First-principles data

With HSE06, we obtain for NbCr3Al2C2 in P3m1 (-2% biaxial strain in the (0001) plane) a volume per atom of 11.3 A^3/atom.
Calculations on Mn3Pt5 in P2/m with SevenNet-0 (machine-learned potential) yield a volume per atom of 15.1 A^3/atom.
With rev-vdW-DF2, we obtain for TaMo2Se6 in Cm a volume per atom of 20.8 A^3/atom.
With r²SCAN+D3(BJ), we obtain for C6H12S2 in P-1 a volume per atom of 9.9 A^3/atom.
Calculations on Co2Fe4NiPd in Amm2 with PET-OMat-S (machine-learned potential) yield a volume per atom of 12.1 A^3/atom.
With HSE06, we obtain for BCdH5 in C2/c a volume per atom of 10.5 A^3/atom.
Calculations on As3B2In2P in Cm (+1.5% biaxial strain in the (010) plane) with PBEsol yield a volume per atom of 19.7 A^3/atom.
Calculations on BaCa2Hg4 in Immm with PBEsol yield a volume per atom of 28.4 A^3/atom.
Calculations on CS2 in P42/mnm (at 4 GPa) with LDA yield a volume per atom of 18.6 A^3/atom.
With SevenNet-0 (machine-learned potential), we obtain for chalcopyrite CuTe2Tl a volume per atom of 32.3 A^3/atom.
With r2SCAN, we obtain for Co7IrTi8 in I4/mmm (at 8 GPa) a volume per atom of 13.0 A^3/atom.
Calculations on Na2Se4SiZn in I-4 (at 2 GPa) with HSE06 yield a volume per atom of 24.2 A^3/atom.
With PBEsol, we obtain for AlAs2Ga4N3 in Cm a volume per atom of 14.9 A^3/atom.
Calculations on ordered TiP0.5Sb0.5 in P6_3/mmc with LDA+SOC yield a volume per atom of 17.0 A^3/atom.
Calculations on VWCN in P3m1 (+0.8% uniaxial strain along [1-100]) with r2SCAN yield a volume per atom of 9.7 A^3/atom.
With PBEsol, we obtain for H12O9TeZn in R3 a volume per atom of 8.5 A^3/atom.
With r2SCAN, we obtain for Cd2InVAs4 in I-4 (+0.75% biaxial strain in the (001) plane) a volume per atom of 26.4 A^3/atom.
Calculations on BiS3Y4 in I4/mmm with r²SCAN+SOC yield a volume per atom of 23.9 A^3/atom.
With PET-OMAD-S (machine-learned potential), we obtain for Al8AsN4P3 in Cm a volume per atom of 14.7 A^3/atom.
With HSEsol, we obtain for HfIn2Rh4Si in P4/mmm (-2% biaxial strain in the (001) plane) a volume per atom of 14.9 A^3/atom.
With PBEsol, we obtain for ordered Sr5N2Se0.5S1.5 in P1 (-3% biaxial strain in the (010) plane) a volume per atom of 23.6 A^3/atom.
Calculations on Fe7N2Tl in P4/mmm with PET-OMat-S (machine-learned potential) yield a volume per atom of 11.5 A^3/atom.
With MACE-MPA-0 (machine-learned potential), we obtain for Ag3BiO4 in Fmm2 a volume per atom of 17.9 A^3/atom.
Calculations on AlLa2O6Sc in I4/m with MACE-MPA-0+D3(BJ) (machine-learned potential) yield a volume per atom of 12.0 A^3/atom.